PBEsol predicts that alpha-Sn (space group Fd-3m) (-0.8% uniaxial strain along [110]) has a longitudinal speed of sound in a polycrystal of 3.563 km/s, a transverse speed of sound in a polycrystal of 1.962 km/s and an elastic Debye temperature of 199.6 K. When unstrained Sn (I41/amd) is measured, the longitudinal speed of sound is 3.32 km/s (298 K) and the transverse speed of sound is 1.7 km/s (isotropic). When unstrained Sn (gray, Fd-3m) is measured, the Debye temperature is 210 K.

MACE-MPA-0 (machine-learned potential) predicts that rocksalt ScAs (space group Fm-3m) has a longitudinal speed of sound in a polycrystal of 5.732 km/s, a transverse speed of sound in a polycrystal of 3.414 km/s and an elastic Debye temperature of 409.8 K.

PBEsol gives zincblende AlAs (biaxially strained by +0.75% in the (110) plane) a longitudinal speed of sound in a polycrystal of 5.770 km/s, a transverse speed of sound in a polycrystal of 3.285 km/s and an elastic Debye temperature of 381.5 K. When unstrained AlAs (F-43m) is measured, the longitudinal speed of sound is 5.7 km/s (approximate, derived from GaAs/AlAs superlattice line frequencies with elastic model, along growth axis, Raman folded acoustic phonons). When unstrained AlAs (cubic, F-43m) is measured, the Debye temperature is 417 K (300 K).

PET-OMAD-S (machine-learned potential) gives B1 HfN (P = 3 GPa) a longitudinal speed of sound in a polycrystal of 5.798 km/s, a transverse speed of sound in a polycrystal of 3.361 km/s and an elastic Debye temperature of 495.8 K. Experiment gives HfN (NaCl type, Fm-3m) at ambient pressure a Debye temperature of 291 K (298 K, diffraction, X-ray Debye-Waller factors).